| Crystal | Symmetry | System | Functional | Remark | Result |
|---|---|---|---|---|---|
| TiTaIr2 | P4/mmm | Mo substituting for Ta, 1 in 8 | MACE-MPA-0 (machine-learned potential) | - | substitutional energy 0.64 eV |
| RuPt | P4/nmm | neutral Ru-on-Pt antisite, 36-atom cell | BEEF-vdW | - | near-Fermi-level density of states (DOS, window half-width ≈ 0.4 eV) 1.004 states/eV per atom |
| triclinic GaIn<sub>4</sub>BAs<sub>6</sub> | P1 | neutral antisite gallium on the indium sublattice (Ga<sub>In</sub>) (site 4 of 4), 36-atom simulation cell, with respect to the elemental phases | SCAN+rVV10 | doubtful: it includes the strain energy of another functional's geometry | defect formation enthalpy ΔH<sub>f</sub> -0.20 eV |
| monoclinic PdTeSe | P2<sub>1</sub>/m | (010)-oriented surface, 7.8 Å thick film | r2SCAN | - | electron work function 4.75 eV |